Relaxed structures from a DFT study of an N vacancy near the interface of Al2O3 on Al0.25Ga0.75N(0001)

They can include metastable forms and reference structures, such as a clean host or a free molecule. Learned potentials proposed many of the starting structures, and made any amorphous part.

A reaction's end (Al71Ga56H6N74O79, charge +1), relaxed in r2SCAN under constraints:
286
Lattice="11.4785 0 0 -0.4415 11.47 0 -0.3357 -0.4538 23.5157" pbc="T T T"
N 3.497 0.885 0.017
N 5.584 3.179 0.041
N 2.534 3.999 0.125
N 10.954 4.792 0.123
N 7.848 5.495 0.068
N 0.803 10.089 0.065
N 0.362 1.682 0.203
N 8.731 2.399 0.155
N 4.716 6.288 0.206
N 6.926 8.592 0.185
N 6.544 0.162 0.311
N 1.737 7.077 0.282
N 10.043 7.841 0.331
N 3.952 9.326 0.252
N 9.122 10.921 0.334
Al 5.184 1.457 0.715
Ga 2.188 2.177 0.718
Ga 7.355 3.719 0.681
Ga 2.569 10.619 0.749
Ga 10.483 3.003 0.754
Ga 4.327 4.462 0.764
Ga 1.225 5.25 0.808
Ga 9.575 5.998 0.809
Ga 6.545 6.762 0.775
Al 3.489 7.571 0.84
Ga 0.358 8.35 0.849
Ga 10.962 11.341 0.809
Al 8.29 0.719 0.876
Ga 8.671 9.092 0.898
Al 5.67 9.835 0.851
N 5.184 1.391 2.662
N 2.163 2.164 2.702
N 10.528 2.962 2.72
N 7.407 3.725 2.687
N 4.318 4.488 2.731
N 6.528 6.797 2.734
N 3.4 7.555 2.73
N 5.664 9.89 2.74
N 2.554 10.66 2.714
N 8.248 0.681 2.758
N 1.245 5.296 2.771
N 9.618 6.009 2.768
N 0.397 8.303 2.795
N 8.731 9.091 2.819
N 10.956 11.378 2.762
Al 6.511 0.179 3.325
Al 3.458 0.922 3.308
Ga 8.74 2.471 3.347
Ga 5.647 3.191 3.302
Ga 2.555 3.964 3.341
Ga 7.836 5.501 3.35
Ga 4.757 6.285 3.339
Ga 3.874 9.36 3.332
Ga 0.387 1.699 3.368
Ga 10.952 4.742 3.38
Al 1.687 7.042 3.369
Ga 10.072 7.804 3.375
Ga 6.955 8.579 3.394
Ga 0.812 10.113 3.388
Ga 9.17 10.892 3.388
N 6.539 0.17 5.229
N 3.448 0.865 5.219
N 8.792 2.471 5.312
N 5.655 3.215 5.268
N 2.557 3.959 5.319
N 7.818 5.545 5.31
N 4.803 6.318 5.303
N 1.668 7.032 5.273
N 10.039 7.834 5.333
N 6.995 8.563 5.349
N 3.847 9.376 5.289
N 0.826 10.126 5.343
N 0.36 1.728 5.361
N 10.932 4.698 5.353
N 9.184 10.84 5.351
Ga 8.291 0.676 5.916
Ga 5.205 1.426 5.871
Al 10.509 2.95 5.946
Ga 7.422 3.736 5.9
Ga 4.339 4.513 5.862
Ga 1.228 5.25 5.928
Ga 9.609 6.025 5.914
Al 6.538 6.81 5.895
Ga 3.434 7.578 5.903
Ga 0.347 8.326 5.926
Al 8.738 9.082 5.916
Ga 5.637 9.864 5.898
Al 2.559 10.616 5.899
Ga -0.08 -0.079 5.956
Ga 2.188 2.148 5.978
N 5.183 1.457 7.825
N 4.31 4.541 7.813
N 6.545 6.822 7.788
N 8.744 9.082 7.818
N 2.556 10.61 7.804
N -0.084 -0.062 7.933
N 8.273 0.702 7.887
N 10.42 2.902 7.864
N 7.414 3.721 7.86
N 1.245 5.243 7.917
N 9.616 6.013 7.864
N 3.429 7.635 7.864
N 0.336 8.331 7.882
N 5.579 9.877 7.851
Ga 3.376 0.972 8.374
H 1.563 2.602 8.376
Ga 5.624 3.243 8.431
Ga 4.787 6.352 8.416
Ga 6.953 8.624 8.438
Ga 6.486 0.186 8.497
Al 8.667 2.461 8.463
Al 2.666 4.214 8.534
Ga 10.883 4.725 8.52
Ga 7.835 5.534 8.469
Ga 1.67 7.095 8.505
Ga 10.053 7.792 8.511
Al 3.852 9.394 8.462
Ga 0.807 10.102 8.544
Ga 9.138 10.84 8.504
Al -0.062 1.585 8.722
H 1.051 3.063 8.854
N 8.754 2.466 10.349
N 4.757 6.292 10.334
N 3.315 0.926 10.396
N 5.588 3.284 10.364
N 2.653 3.997 10.391
N 7.8 5.543 10.419
N 6.92 8.706 10.373
N 3.837 9.431 10.357
N 6.428 0.215 10.456
N 10.862 4.692 10.489
N 1.683 7.038 10.476
N 10.05 7.761 10.458
N 0.827 10.05 10.505
N 9.184 10.879 10.45
N 0.231 1.655 10.574
Ga 7.385 3.725 10.925
Ga 1.212 5.22 10.908
Ga 5.084 1.527 10.997
Al 4.394 4.578 11.008
Ga 6.494 6.875 10.969
Ga 3.484 7.617 10.979
Ga 8.724 9.099 11.017
Al 5.575 9.917 10.993
Ga 8.243 0.683 11.076
Ga 2.054 2.23 11.081
Al 10.406 2.95 11.108
Al 2.532 10.624 11.082
Ga 9.522 6.019 11.19
Ga 0.327 8.259 11.159
Ga -0.542 11.244 11.239
H 8.285 0.671 12.607
O 7.319 3.363 12.747
O 1.169 4.999 12.724
O 6.593 7.351 12.73
O 5.325 9.919 12.73
O 4.702 2.028 12.821
O 4.742 4.773 12.759
O 3.87 7.492 12.776
O 9.062 8.951 12.831
O 10.375 2.996 12.906
O 2.582 10.815 12.874
O 1.85 2.438 12.98
O 8.996 6.102 13.017
O -0.26 10.702 13.014
O 0.232 7.867 13.05
Al 5.677 3.375 13.633
Al 8.149 7.641 13.573
Al 0.488 3.593 13.696
Al 5.32 8.311 13.706
Al 8.719 2.854 13.787
Al 3.993 6.051 13.805
Al 0.842 6.377 13.801
Al 4.151 10.757 13.831
Al 3.299 2.164 13.984
Al 10.564 9.167 13.981
Al 1.135 11.146 14.197
O 8.688 1.267 14.623
O -0.358 5.325 14.588
O 2.414 6.171 14.655
O 5.543 0.419 14.811
O 4.152 3.518 14.841
Al 9.339 5.7 14.813
O 6.967 8.568 14.761
O 5.102 6.79 14.921
O 4.233 9.323 14.864
O 3.099 0.673 14.98
O 9.621 7.599 14.987
O 0.441 0.8 15.062
O 6.71 2.91 15.073
O 9.029 3.953 15.077
O 0.752 9.637 15.126
O 9.473 10.19 15.133
Al 10.169 0.444 15.267
Al 7.047 1.079 15.446
O 0.881 3.352 15.412
O 7.524 5.857 15.521
Al 7.998 9.55 15.862
Al 6.513 7.239 16.02
Al 7.497 4.143 16.192
Al -0.106 4.744 16.343
Al 4.515 0.76 16.36
Al 2.364 6.362 16.427
O 7.258 11.014 16.424
Al 0.557 1.929 16.563
Al 4.343 3.863 16.587
Al 4.035 9.041 16.559
O 2.525 8.108 16.737
O 10.31 1.29 16.783
O 9.753 5.694 16.815
O 0.736 6.17 16.848
Al 0.995 9.112 16.783
Al 9.658 7.476 16.921
O 6.15 1.353 17.041
O 7.993 8.164 16.981
O 3.807 2.267 17.128
O 5.927 4.423 17.222
O 5.315 7.957 17.224
O 3.263 5.115 17.288
O 10.809 8.787 17.306
O 3.956 10.67 17.301
O -0.2 3.415 17.556
O 8.487 3.71 17.675
Al 7.155 0.304 17.948
O 1.513 1.323 17.997
Al 9.609 2.391 17.959
O 1.572 9.809 18.368
Al 9.079 5.252 18.565
O 8.486 1.115 18.659
Al 3.265 2.235 18.813
O 9.727 7.116 18.865
Al 5.069 7.585 18.947
Al 5.889 4.547 19.049
Al 10.277 9.216 18.982
Al 1.522 -0.083 19.107
O 5.898 10.715 19.099
O 2.105 3.593 19.214
Al 2.924 5.223 19.248
O 8.679 10.024 19.207
Al 4.083 10.573 19.223
O -0.632 10.927 19.188
Al 0.278 3.366 19.343
O 4.647 5.92 19.3
O 3.744 8.733 19.269
O 1.683 6.563 19.351
O 3.398 0.529 19.477
O 10.558 2.065 19.485
O 4.789 3.189 19.523
O 10.645 4.846 19.499
Al 1.946 8.367 19.529
Al 9.846 0.395 19.568
O 7.524 5.128 19.574
Al -0.182 6.576 19.701
Al 7.106 9.609 19.727
O 6.498 8.014 19.806
O 0.119 8.43 19.956
O 1.582 -0.345 21.025
O 6.713 1.99 21.222
O 0.545 3.525 21.225
O 3.039 5.042 21.176
O 3.983 10.53 21.195
O 9.294 0.526 21.296
O 2.046 8.582 21.35
O 3.405 2.206 21.432
Al 5.225 2.85 21.411
O 5.79 4.674 21.421
Al 3.182 0.377 21.549
O 8.932 3.766 21.473
Al 7.587 5.045 21.509
O 10.82 6.286 21.465
O 7.232 9.676 21.499
O 8.019 6.84 21.605
O 4.823 7.554 21.597
O 10.018 9.193 21.622
Al 0.472 9.515 21.629
Al 10.59 4.463 21.718
Al 8.334 2.036 21.769
Al 2.238 3.556 21.755
Al 6.625 7.99 21.751
Al 4.467 5.809 21.852
Al 3.671 8.918 21.9
Al 9.627 7.456 22.018
Al 8.747 10.393 22.028
H 0.017 1.205 22.696
H 6.24 -0.311 22.8
H 1.363 6.64 22.777

A reaction's end (Al71Ga56H6N74O79, charge +1), relaxed in r2SCAN:
286
Lattice="11.4785 0 0 -0.4415 11.47 0 -0.3357 -0.4538 23.5157" pbc="T T T"
N 3.5 0.879 0.014
N 5.586 3.175 0.034
N 2.534 3.995 0.123
N 10.952 4.792 0.115
N 7.848 5.491 0.069
N 0.802 10.082 0.056
N 0.362 1.678 0.198
N 8.73 2.396 0.15
N 4.718 6.283 0.202
N 6.929 8.585 0.184
N 3.957 9.318 0.246
N 6.55 0.154 0.303
N 1.739 7.074 0.277
N 10.044 7.839 0.329
N 9.122 10.915 0.328
Al 5.193 1.451 0.701
Ga 2.19 2.172 0.708
Ga 10.48 3.004 0.742
Ga 7.356 3.716 0.68
Ga 2.57 10.606 0.734
Ga 4.33 4.458 0.756
Ga 1.222 5.249 0.797
Ga 9.573 5.996 0.807
Ga 6.545 6.758 0.776
Al 3.493 7.564 0.837
Ga 0.358 8.345 0.846
Al 5.674 9.829 0.848
Ga 10.962 11.332 0.797
Al 8.294 0.714 0.873
Ga 8.672 9.088 0.897
N 5.201 1.384 2.644
N 2.167 2.154 2.702
N 10.523 2.964 2.707
N 7.405 3.72 2.687
N 4.322 4.48 2.724
N 6.526 6.79 2.738
N 3.403 7.542 2.728
N 5.67 9.882 2.738
N 2.558 10.639 2.694
N 10.958 11.367 2.749
N 8.256 0.676 2.755
N 1.242 5.295 2.76
N 9.616 6.007 2.766
N 0.398 8.299 2.792
N 8.732 9.087 2.819
Al 6.521 0.171 3.321
Al 3.48 0.895 3.261
Ga 0.368 1.691 3.331
Ga 8.739 2.469 3.347
Ga 5.646 3.184 3.304
Ga 2.555 3.974 3.315
Ga 4.758 6.272 3.346
Ga 3.881 9.345 3.326
Ga 10.951 4.742 3.377
Ga 7.836 5.496 3.353
Al 1.687 7.039 3.368
Ga 10.073 7.8 3.377
Ga 6.959 8.57 3.398
Ga 0.815 10.107 3.382
Ga 9.175 10.886 3.389
N 6.552 0.159 5.226
N 3.481 0.824 5.16
N 0.346 1.726 5.332
N 8.795 2.471 5.312
N 5.647 3.205 5.274
N 2.545 3.956 5.302
N 10.928 4.702 5.345
N 7.815 5.538 5.312
N 4.797 6.291 5.314
N 1.668 7.026 5.272
N 10.041 7.835 5.333
N 3.859 9.355 5.283
N 0.834 10.127 5.338
N 7.001 8.551 5.355
N 9.198 10.84 5.353
Ga 2.186 2.119 5.729
Ga 8.304 0.675 5.919
Ga 5.217 1.409 5.863
Ga 7.419 3.73 5.909
Ga 4.32 4.49 5.89
Ga 1.215 5.252 5.944
Ga 9.604 6.026 5.92
Al 6.533 6.797 5.904
Ga 3.434 7.561 5.907
Ga 0.349 8.326 5.929
Al 8.744 9.084 5.925
Ga 5.647 9.854 5.899
Al 2.575 10.593 5.883
Ga -0.069 -0.077 5.969
Al 10.508 2.962 5.952
H 2.6 1.792 7.38
N 5.219 1.433 7.824
N 4.207 4.464 7.843
N 6.519 6.803 7.796
N 8.757 9.111 7.825
N 2.58 10.561 7.794
N -0.025 0.019 7.942
N 8.3 0.71 7.885
N 10.43 2.938 7.865
N 7.402 3.713 7.868
N 1.21 5.288 7.924
N 9.6 6.029 7.867
N 3.429 7.609 7.865
N 0.333 8.354 7.883
N 5.59 9.87 7.853
Ga 5.605 3.237 8.444
Ga 4.752 6.295 8.421
Ga 6.965 8.616 8.439
Ga 6.536 0.172 8.501
Ga 3.527 0.807 8.457
Al 8.694 2.466 8.47
Ga 10.877 4.745 8.524
Ga 7.827 5.531 8.474
Ga 1.66 7.105 8.512
Ga 10.052 7.806 8.514
Al 3.874 9.348 8.464
Ga 0.807 10.12 8.547
Ga 9.197 10.887 8.509
H 1.468 2.768 8.552
Al 2.517 4.142 8.59
Al 0.125 1.734 8.689
N 4.757 6.291 10.339
N 3.326 0.93 10.398
N 8.753 2.476 10.357
N 5.584 3.288 10.375
N 7.799 5.547 10.423
N 6.927 8.708 10.373
N 3.844 9.43 10.358
N 6.438 0.216 10.458
N 2.647 4.027 10.451
N 10.858 4.707 10.495
N 1.679 7.054 10.485
N 10.053 7.771 10.46
N 0.833 10.066 10.506
N 9.199 10.89 10.452
N 0.241 1.684 10.582
Ga 7.386 3.73 10.93
Ga 1.201 5.241 10.934
Ga 5.104 1.533 11.019
Al 4.386 4.585 11.022
Ga 6.494 6.879 10.968
Ga 3.484 7.614 10.984
Ga 8.733 9.113 11.013
Al 5.584 9.917 10.995
Ga 8.259 0.691 11.079
Ga 2.046 2.26 11.073
Al 10.41 2.959 11.106
Al 2.536 10.618 11.094
Ga -0.089 -0.19 11.23
Ga 9.521 6.027 11.192
Ga 0.325 8.276 11.164
H 8.284 0.67 12.61
O 1.154 5.008 12.745
O 6.592 7.36 12.729
O 5.327 9.922 12.731
O 4.706 2.031 12.829
O 7.319 3.368 12.754
O 4.749 4.781 12.771
O 3.868 7.495 12.78
O 9.062 8.964 12.831
O 10.375 3.004 12.91
O 2.589 10.823 12.878
O 1.853 2.438 12.989
O 8.993 6.111 13.02
O -0.252 10.716 13.009
O 0.229 7.88 13.057
Al 5.678 3.385 13.641
Al 8.149 7.652 13.57
Al 0.491 3.587 13.698
Al 5.32 8.312 13.707
Al 8.725 2.863 13.788
Al 3.989 6.055 13.813
Al 0.832 6.388 13.816
Al 4.156 10.758 13.834
Al 3.299 2.168 13.989
Al 10.565 9.184 13.975
Al 1.134 11.16 14.2
O 8.685 1.277 14.627
O -0.368 5.345 14.608
O 2.409 6.18 14.665
O 5.542 0.422 14.815
O 4.148 3.523 14.846
Al 9.33 5.709 14.815
O 6.965 8.574 14.763
O 5.102 6.796 14.924
O 4.232 9.325 14.865
O 3.096 0.679 14.987
O 9.61 7.607 14.992
O 0.437 0.81 15.066
O 6.703 2.916 15.083
O 9.025 3.96 15.082
O 0.752 9.65 15.128
O 9.473 10.198 15.132
Al 10.165 0.452 15.27
Al 7.045 1.086 15.449
O 0.872 3.36 15.418
O 7.52 5.86 15.529
Al 8 9.555 15.861
Al 6.511 7.245 16.021
Al 7.495 4.147 16.198
Al -0.115 4.75 16.349
Al 4.513 0.762 16.363
Al 2.358 6.363 16.436
O 7.259 11.02 16.424
Al 0.553 1.935 16.567
Al 4.342 3.865 16.591
Al 4.031 9.041 16.559
O 2.52 8.11 16.742
O 10.307 1.292 16.789
O 9.745 5.701 16.827
Al 0.993 9.12 16.784
O 0.734 6.166 16.87
Al 9.652 7.483 16.922
O 6.147 1.354 17.045
O 7.989 8.173 16.987
O 3.804 2.269 17.131
O 5.924 4.425 17.228
O 5.312 7.959 17.227
O 3.262 5.117 17.294
O 10.808 8.79 17.307
O 3.953 10.67 17.301
O -0.207 3.418 17.561
O 8.484 3.711 17.68
Al 7.154 0.305 17.949
O 1.509 1.328 18.002
Al 9.605 2.393 17.964
O 1.574 9.813 18.369
Al 9.077 5.256 18.568
O 8.482 1.117 18.664
Al 3.263 2.235 18.815
O 9.727 7.126 18.874
Al 5.069 7.584 18.947
Al 10.274 9.211 18.985
Al 1.519 -0.081 19.108
Al 5.888 4.547 19.053
O 5.897 10.712 19.097
O 2.104 3.594 19.218
Al 2.923 5.223 19.249
O 8.677 10.026 19.209
Al 4.083 10.573 19.22
O -0.634 10.925 19.19
Al 0.277 3.364 19.344
O 4.647 5.92 19.306
O 3.745 8.733 19.271
O 1.686 6.564 19.356
O 3.398 0.529 19.478
O 10.555 2.065 19.489
O 4.787 3.189 19.526
O 10.641 4.846 19.507
Al 1.948 8.368 19.526
Al 9.844 0.393 19.567
O 7.523 5.131 19.576
Al -0.179 6.578 19.7
Al 7.104 9.606 19.723
O 6.501 8.009 19.804
O 0.123 8.433 19.956
O 1.582 -0.346 21.025
O 6.711 1.984 21.217
O 0.543 3.521 21.226
O 3.038 5.041 21.178
O 3.985 10.529 21.194
O 9.293 0.523 21.295
O 2.05 8.582 21.348
O 3.404 2.203 21.432
Al 5.225 2.847 21.408
O 5.791 4.67 21.419
Al 3.183 0.375 21.543
O 8.929 3.764 21.472
Al 7.587 5.042 21.509
O 10.825 6.289 21.466
O 7.229 9.673 21.497
O 8.02 6.836 21.606
O 4.827 7.551 21.595
O 10.015 9.19 21.616
Al 0.472 9.511 21.621
Al 10.588 4.464 21.707
Al 6.627 7.985 21.749
Al 8.332 2.033 21.764
Al 2.237 3.553 21.751
Al 4.469 5.807 21.847
Al 3.675 8.915 21.894
Al 9.628 7.454 22.016
Al 8.744 10.389 22.023
H 0.019 1.203 22.691
H 6.252 -0.325 22.793
H 1.366 6.642 22.771

A reaction's end (Al71Ga56H6N74O79, charge +1), relaxed in r2SCAN:
286
Lattice="11.4785 0 0 -0.4415 11.47 0 -0.3357 -0.4538 23.5157" pbc="T T T"
N 3.492 0.885 0.019
N 5.584 3.176 0.028
N 0.8 10.084 0.05
N 8.718 2.396 0.14
N 2.53 3.999 0.125
N 10.942 4.799 0.096
N 7.842 5.495 0.068
N 0.355 1.681 0.199
N 4.715 6.294 0.191
N 6.921 8.592 0.184
N 3.951 9.326 0.247
N 6.539 0.159 0.306
N 1.737 7.085 0.266
N 10.039 7.843 0.328
N 9.108 10.917 0.322
Al 5.186 1.457 0.702
Ga 2.184 2.177 0.705
Ga 10.464 3.014 0.719
Ga 7.351 3.719 0.676
Ga 4.337 4.469 0.737
Ga 2.563 10.61 0.735
Ga 1.209 5.264 0.772
Ga 9.568 6 0.802
Ga 6.54 6.764 0.773
Al 3.489 7.572 0.834
Ga 0.352 8.349 0.843
Ga 10.95 11.324 0.776
Al 8.283 0.718 0.87
Ga 8.664 9.09 0.895
Al 5.666 9.835 0.853
N 5.186 1.393 2.65
N 2.151 2.168 2.724
N 10.499 2.979 2.68
N 7.398 3.726 2.684
N 4.339 4.499 2.698
N 1.226 5.319 2.732
N 6.526 6.799 2.734
N 3.397 7.556 2.727
N 5.658 9.892 2.745
N 2.548 10.651 2.7
N 10.938 11.347 2.722
N 8.242 0.681 2.756
N 9.613 6.01 2.764
N 0.391 8.306 2.789
N 8.721 9.085 2.816
Ga 2.566 4.03 3.249
Al 6.507 0.181 3.334
Al 3.475 0.899 3.261
Ga 0.31 1.676 3.263
Ga 8.726 2.474 3.347
Ga 5.643 3.192 3.305
Ga 4.76 6.291 3.342
Ga 3.869 9.358 3.341
Ga 10.948 4.745 3.369
Ga 7.832 5.501 3.352
Al 1.681 7.051 3.365
Ga 10.067 7.803 3.376
Ga 6.949 8.579 3.401
Ga 0.806 10.11 3.384
Ga 9.155 10.882 3.384
N 6.515 0.182 5.24
N 3.432 0.871 5.202
N 0.285 1.69 5.243
N 2.574 4.015 5.22
N 8.788 2.471 5.316
N 5.648 3.212 5.271
N 10.941 4.691 5.344
N 7.816 5.541 5.312
N 4.799 6.319 5.307
N 1.668 7.035 5.271
N 10.036 7.831 5.334
N 3.834 9.392 5.298
N 0.825 10.125 5.337
N 9.168 10.834 5.345
Ga 2.107 2.191 5.428
N 6.986 8.563 5.355
Ga 8.279 0.675 5.927
Ga 5.183 1.436 5.913
Al 10.505 2.943 5.945
Ga 7.42 3.732 5.915
Ga 4.341 4.513 5.872
Ga 1.233 5.263 5.941
Ga 9.611 6.018 5.92
Al 6.536 6.807 5.906
Ga 3.433 7.587 5.916
Ga 0.345 8.323 5.935
Al 8.731 9.078 5.927
Ga 5.63 9.869 5.914
Al 2.544 10.628 5.935
Ga 11.384 -0.101 5.95
H 1.099 3.194 6.905
H 1.556 2.732 7.354
N 4.283 4.504 7.821
N 6.541 6.807 7.796
N 8.75 9.084 7.825
N 2.553 10.644 7.832
N -0.07 -0.068 7.918
N 8.268 0.701 7.89
N 5.118 1.455 7.857
N 10.511 2.87 7.885
N 7.441 3.697 7.871
N 1.278 5.217 7.943
N 9.63 5.997 7.867
N 3.432 7.639 7.871
N 0.347 8.312 7.887
N 5.578 9.879 7.862
Ga 5.632 3.228 8.448
Ga 4.771 6.328 8.419
Ga 6.955 8.621 8.445
Ga 6.467 0.198 8.509
Ga 3.265 1.039 8.521
Al 8.729 2.439 8.479
Ga 10.912 4.712 8.531
Ga 7.844 5.521 8.475
Ga 1.684 7.071 8.522
Ga 10.058 7.785 8.515
Al 3.847 9.409 8.479
Ga 0.815 10.089 8.549
Ga 9.16 10.861 8.506
Al 2.648 4.078 8.581
Al 0.198 1.596 8.682
N 4.765 6.282 10.337
N 8.774 2.464 10.36
N 5.601 3.275 10.382
N 2.656 3.994 10.442
N 7.811 5.536 10.423
N 6.932 8.701 10.378
N 3.848 9.42 10.374
N 6.451 0.211 10.469
N 3.359 0.894 10.516
N 10.876 4.693 10.495
N 1.692 7.035 10.49
N 10.059 7.757 10.46
N 0.843 10.046 10.513
N 9.208 10.88 10.451
N 0.28 1.673 10.563
Ga 7.402 3.717 10.932
Ga 1.223 5.218 10.926
Ga 5.114 1.516 11.044
Al 4.405 4.572 11.021
Ga 6.504 6.869 10.969
Ga 3.496 7.606 10.989
Ga 8.739 9.101 11.014
Al 5.589 9.912 11
Ga 8.268 0.679 11.079
Ga 2.086 2.223 11.108
Al 10.437 2.942 11.093
Al 2.549 10.602 11.129
Ga -0.077 -0.215 11.23
Ga 9.534 6.013 11.191
Ga 0.335 8.258 11.163
H 8.309 0.67 12.611
O 1.168 5.002 12.742
O 6.602 7.344 12.732
O 5.335 9.906 12.738
O 7.338 3.365 12.761
O 4.762 4.777 12.767
O 3.876 7.476 12.787
O 9.07 8.954 12.832
O 4.728 2.04 12.86
O 10.397 2.989 12.902
O 2.584 10.775 12.924
O 1.863 2.44 13.011
O 9.005 6.102 13.019
O -0.25 10.716 13.015
O 0.235 7.873 13.058
Al 5.694 3.392 13.646
Al 8.158 7.642 13.572
Al 0.504 3.584 13.702
Al 5.326 8.293 13.71
Al 8.748 2.852 13.78
Al 3.993 6.036 13.822
Al 0.841 6.382 13.811
Al 4.166 10.735 13.845
Al 3.315 2.178 14.007
Al 10.572 9.179 13.977
Al 1.144 11.152 14.208
O 8.69 1.273 14.631
O -0.358 5.339 14.607
O 2.412 6.175 14.672
O 5.547 0.405 14.822
Al 9.338 5.7 14.812
O 6.971 8.561 14.765
O 4.149 3.554 14.852
O 5.109 6.777 14.929
O 4.246 9.305 14.876
O 3.099 0.693 15.005
O 9.616 7.598 14.994
O 0.442 0.801 15.074
O 6.7 2.913 15.093
O 9.034 3.95 15.08
O 0.75 9.642 15.134
O 9.475 10.19 15.134
Al 10.169 0.444 15.273
Al 7.047 1.082 15.449
O 0.873 3.357 15.425
O 7.53 5.852 15.528
Al 8 9.548 15.861
Al 6.516 7.234 16.024
Al 7.501 4.141 16.198
Al 4.513 0.759 16.364
Al -0.112 4.744 16.35
Al 2.358 6.359 16.441
O 7.263 11.014 16.426
Al 0.555 1.93 16.567
Al 4.349 3.873 16.597
Al 4.035 9.034 16.568
O 10.31 1.286 16.793
O 9.75 5.694 16.829
O 2.52 8.106 16.751
Al 0.994 9.116 16.787
O 0.735 6.158 16.88
Al 9.655 7.476 16.919
O 6.148 1.349 17.047
O 7.992 8.167 16.989
O 3.811 2.274 17.131
O 5.93 4.432 17.234
O 5.315 7.949 17.231
O 3.266 5.12 17.306
O 10.81 8.783 17.31
O 3.953 10.667 17.305
O -0.209 3.416 17.566
O 8.486 3.708 17.683
Al 7.156 0.301 17.948
O 1.514 1.331 18.007
Al 9.607 2.39 17.964
O 1.574 9.814 18.372
Al 9.077 5.253 18.569
O 8.482 1.115 18.664
Al 3.258 2.235 18.809
O 9.728 7.119 18.874
Al 5.069 7.582 18.951
Al 10.274 9.211 18.983
Al 1.518 -0.081 19.109
Al 5.888 4.549 19.057
O 5.897 10.709 19.097
O 2.102 3.593 19.222
Al 2.922 5.222 19.25
O 8.678 10.024 19.211
Al 4.083 10.574 19.219
O -0.633 10.924 19.187
Al 0.277 3.358 19.345
O 4.645 5.921 19.321
O 3.746 8.734 19.272
O 1.685 6.564 19.361
O 3.398 0.531 19.48
O 10.555 2.061 19.492
O 4.782 3.193 19.526
O 10.638 4.84 19.52
Al 1.949 8.368 19.526
Al 9.844 0.391 19.566
O 7.523 5.133 19.578
Al -0.178 6.579 19.7
Al 7.104 9.602 19.719
O 6.503 8.005 19.804
O 0.122 8.435 19.957
O 1.579 -0.343 21.025
O 6.702 1.977 21.208
O 0.54 3.516 21.228
O 3.033 5.041 21.18
O 3.984 10.534 21.197
O 9.289 0.524 21.293
O 2.049 8.585 21.347
O 3.401 2.204 21.435
Al 5.22 2.846 21.401
O 5.789 4.67 21.419
Al 3.181 0.377 21.54
O 8.919 3.762 21.467
Al 7.583 5.045 21.508
O 10.822 6.295 21.464
O 7.221 9.676 21.494
O 8.016 6.839 21.609
O 4.824 7.559 21.593
O 10.011 9.194 21.616
Al 0.469 9.511 21.615
Al 2.233 3.553 21.748
Al 10.58 4.467 21.685
Al 6.623 7.989 21.749
Al 8.321 2.031 21.753
Al 4.467 5.813 21.835
Al 3.673 8.921 21.895
Al 9.625 7.458 22.014
Al 8.735 10.39 22.017
H 0.022 1.208 22.691
H 6.239 -0.321 22.795
H 1.368 6.665 22.761
